## ScZrFeSi2 [C2/m]
LDA results
remark: doubtful: it includes the strain energy of another functional's geometry
enthalpy of formation: -0.9 eV per atom

## PdNiZnIn [F-43m], (110)-oriented surface, 8.7-Å-thick slab
r²SCAN results
WF: 4.6 eV